First-principles data

CsMnCmSe3 (space group Cmcm) | r²SCAN+rVV10 | electron effective mass: 4.30 electron masses
trigonal RbLiRhF6 (space group P312, No. 149) | r²SCAN | electron effective mass: 18.00 electron masses
rhombohedral KU(PO4)2 (space group R-3, No. 148) | r²SCAN+U | electron effective mass: 10.00 electron masses
monoclinic Tl3As2Br9 (space group Cm, No. 8) | r²SCAN+rVV10 | electron effective mass: 0.36 electron masses
Ra2PI (space group R-3m) | r²SCAN+rVV10 | electron effective mass: 0.47 electron masses
trigonal RbAlMo2O8 (space group P-3m1, No. 164) | r²SCAN | electron effective mass: 6.00 electron masses
rhombohedral ScTaV2O6 (space group R3, No. 146) | r²SCAN+U | electron effective mass: 2.70 electron masses
orthorhombic Cu2SiSe2S (space group Cmc21, No. 36) | r²SCAN | electron effective mass: 0.33 electron masses
orthorhombic Mg3CrN3 (space group Cmcm, No. 63) | r²SCAN | electron effective mass: 1.50 electron masses
Nb2RuPtSn2 (space group I-42d) | r²SCAN | electron effective mass: 0.29 electron masses
monoclinic Li2Mn3SbO8 (space group C2/m, No. 12) | r²SCAN+U | electron effective mass: 1.20 electron masses
monoclinic C6H6N4S4 (space group C2/c, No. 15) | r²SCAN+rVV10 | electron effective mass: 3.60 electron masses
Ag5I4Cl (space group R3m) | r²SCAN+rVV10 | electron effective mass: 0.26 electron masses
rhombohedral NdCdPO (space group R-3m, No. 166) | r²SCAN | electron effective mass: 0.83 electron masses
triclinic K2TlAsF6 (space group P1, No. 1) | r²SCAN | electron effective mass: 1.10 electron masses
Ba3CaU2O9 (space group P-3m1) | r²SCAN+U | electron effective mass: 4.00 electron masses